{"compound": "C12H10Br2CdN2O4", "space_group": "P-1", "method": "MACE-MPA-0+D3(BJ) (machine-learned potential)", "remark": "doubtful: it relaxed to a cell whose proportions differ from the given one's by over 8%", "lowest optical phonon at the zone centre (negative if imaginary) [cm⁻¹]": 21.82}
{"compound": "C24H18N6", "space_group": "P-1", "system": "at 0.5 GPa", "method": "r2SCAN+D3(BJ)", "lowest optical phonon at the zone centre (negative if imaginary) [cm⁻¹]": 46.98}
{"compound": "RbZnCrF6", "space_group": "P312", "method": "PET-OMat-S (machine-learned potential)", "lowest optical phonon at the zone centre (negative if imaginary) [cm⁻¹]": 69.95}
{"compound": "Ba3As2N", "space_group": "P-62m", "method": "PET-OMat-S+D3(BJ) (machine-learned potential)", "lowest optical phonon at the zone centre (negative if imaginary) [cm⁻¹]": 31.05}
{"compound": "Fe6CoNi", "space_group": "P-6m2", "method": "MACE-MPA-0 (machine-learned potential)", "lowest optical phonon at the zone centre (negative if imaginary) [cm⁻¹]": 31.98}
{"compound": "TiGaBr6", "space_group": "R-3", "method": "SevenNet-l3i5 (machine-learned potential)", "lowest optical phonon at the zone centre (negative if imaginary) [cm⁻¹]": 11.32}
{"compound": "3R-copper indium oxide", "method": "DFT-PBEsol", "lowest optical phonon at the zone centre (negative if imaginary) [cm⁻¹]": 123.5}
{"compound": "HfZrSnS3Se3", "space_group": "Cm", "method": "PET-OMAD-S+D3(BJ) (machine-learned potential)", "lowest optical phonon at the zone centre (negative if imaginary) [cm⁻¹]": 54.09}
{"compound": "Ag3C", "space_group": "P6322", "method": "DFT-PBEsol", "lowest optical phonon at the zone centre (negative if imaginary) [cm⁻¹]": 53.23, "reflectance at 589 nm [%]": 49.93, "refractive index at 589 nm": 2.702, "extinction coefficient at 589 nm": 2.807, "refractive index at 193 nm": 1.426, "extinction coefficient at 193 nm": 1.466}
{"compound": "Pb2I3Br", "space_group": "P-3m1", "method": "PET-MAD-S 1.6 (machine-learned potential)", "lowest optical phonon at the zone centre (negative if imaginary) [cm⁻¹]": -42.34}
{"compound": "In2GaAlSb4", "space_group": "Amm2", "system": "+0.5% biaxial strain in the (001) plane", "method": "MACE-MPA-0 (machine-learned potential)", "lowest optical phonon at the zone centre (negative if imaginary) [cm⁻¹]": 35.83}
{"compound": "PtIr2Si2", "space_group": "P-3m1", "method": "DFT-HSE06", "lowest optical phonon at the zone centre (negative if imaginary) [cm⁻¹]": 137.6}
{"compound": "Sc2MnCdC", "space_group": "P4/mmm", "method": "DFT-PBEsol", "remark": "not the ground state; doubtful", "lowest optical phonon at the zone centre (negative if imaginary) [cm⁻¹]": 93.60}
{"compound": "MnGeSb2O8", "space_group": "Cmmm", "method": "DFT-PBEsol", "remark": "not the ground state", "lowest optical phonon at the zone centre (negative if imaginary) [cm⁻¹]": 126.2}
{"compound": "YMoN2", "space_group": "R-3m", "method": "PET-OMAD-S (machine-learned potential)", "lowest optical phonon at the zone centre (negative if imaginary) [cm⁻¹]": 153.1}
{"compound": "AlNiO3", "space_group": "R3c", "method": "DFT-PBEsol", "lowest optical phonon at the zone centre (negative if imaginary) [cm⁻¹]": 106.7}
{"compound": "Ag2BiSbO4", "space_group": "C2", "method": "MACE-MPA-0+D3(BJ) (machine-learned potential)", "remark": "doubtful: it relaxed to a cell whose proportions differ from the given one's by over 8%", "lowest optical phonon at the zone centre (negative if imaginary) [cm⁻¹]": 19.60}
{"compound": "H4GeNI3", "space_group": "R3", "method": "rev-vdW-DF2", "remark": "doubtful: it relaxed to a cell whose proportions differ from the given one's by over 8%", "lowest optical phonon at the zone centre (negative if imaginary) [cm⁻¹]": 33.68, "onset of strong absorption (10 per μm) [eV]": 1.699, "reflectance at 589 nm [%]": 36.50, "refractive index at 589 nm": 3.329, "extinction coefficient at 589 nm": 1.493, "refractive index at 193 nm": 1.743}
{"compound": "MnCr2Co3", "space_group": "C2/m", "method": "DFT-HSE06", "lowest optical phonon at the zone centre (negative if imaginary) [cm⁻¹]": 180.0}
{"compound": "Ru2PtGa3", "space_group": "P4/mmm", "method": "SevenNet-0 (machine-learned potential)", "lowest optical phonon at the zone centre (negative if imaginary) [cm⁻¹]": 46.13}
{"compound": "Sc3YN2", "space_group": "P63/mmc", "method": "PET-OMat-S (machine-learned potential)", "lowest optical phonon at the zone centre (negative if imaginary) [cm⁻¹]": 24.23}
{"compound": "CaScAu", "space_group": "P-62m", "method": "DFT-PBEsol", "lowest optical phonon at the zone centre (negative if imaginary) [cm⁻¹]": -43.68}
{"compound": "Sc4TiAsTe2", "space_group": "P2/m", "method": "DFT-HSE06", "remark": "not the ground state", "lowest optical phonon at the zone centre (negative if imaginary) [cm⁻¹]": -109.6}
{"compound": "CuPt-ordered Ga2PAs", "space_group": "R3m", "method": "DFT-PBEsol", "lowest optical phonon at the zone centre (negative if imaginary) [cm⁻¹]": 67.38}
{"compound": "CuNi4In", "space_group": "P-6m2", "method": "SevenNet-l3i5 (machine-learned potential)", "lowest optical phonon at the zone centre (negative if imaginary) [cm⁻¹]": -99.53}
{"compound": "LiCu2InTiSe4", "space_group": "P-42m", "method": "PET-OMat-S (machine-learned potential)", "lowest optical phonon at the zone centre (negative if imaginary) [cm⁻¹]": 58.49}
{"compound": "TiNbRh6In4", "space_group": "Cmmm", "method": "PET-MAD-S 1.6 (machine-learned potential)", "remark": "doubtful: it relaxed to a cell whose proportions differ from the given one's by over 8%", "lowest optical phonon at the zone centre (negative if imaginary) [cm⁻¹]": 70.85}
{"compound": "Bi2TaSbO8", "space_group": "P2/c", "method": "SevenNet-l3i5+D3(BJ) (machine-learned potential)", "lowest optical phonon at the zone centre (negative if imaginary) [cm⁻¹]": 45.81}
{"compound": "Pt2Al3", "space_group": "P-3m1", "system": "-2.4% uniaxial strain along [0001]", "method": "PET-OMat-S (machine-learned potential)", "lowest optical phonon at the zone centre (negative if imaginary) [cm⁻¹]": 107.3}
{"compound": "In3Al2BP6", "space_group": "P3m1", "method": "MACE-MPA-0 (machine-learned potential)", "lowest optical phonon at the zone centre (negative if imaginary) [cm⁻¹]": 37.72}
{"compound": "SrCa2As2", "space_group": "P-3m1", "method": "DFT-PBEsol", "lowest optical phonon at the zone centre (negative if imaginary) [cm⁻¹]": 96.82}
{"compound": "TaNi7", "space_group": "P-6m2", "method": "SevenNet-l3i5 (machine-learned potential)", "lowest optical phonon at the zone centre (negative if imaginary) [cm⁻¹]": 95.01}